Computed values

r2SCAN gives CaRh2Sn4 (Pnma) a N(E_F) of 0.29 per eV per atom.
r2SCAN predicts that the strontium palladium gallium germanide Sr2Pd6GaGe (C2/m, #12) has a N(E_F) of 0.31 per eV per atom.
r2SCAN predicts that MgV2Pd9 intermetallic (P4/mmm, #123) has a N(E_F) of 0.80 per eV per atom.
r2SCAN predicts that C1 P1 Ti1 V1 (P6_3mc, #186) has a N(E_F) of 0.21 per eV per atom.
r2SCAN gives B2 C2 Sm1 (P4/mbm, #127) a N(E_F) of 0.18 per eV per atom.
r²SCAN+rVV10 gives the barium magnesium bismuth antimonide Ba3Mg2Bi2Sb2 (C2/m, #12) a N(E_F) of 0.094 per eV per atom.
r2SCAN gives VRhIr2 (Ama2) a N(E_F) of 0.41 per eV per atom.
r2SCAN predicts that the vanadium manganese aluminum carbide VMnAlC (P-3m1, #164) has a N(E_F) of 0.45 per eV per atom.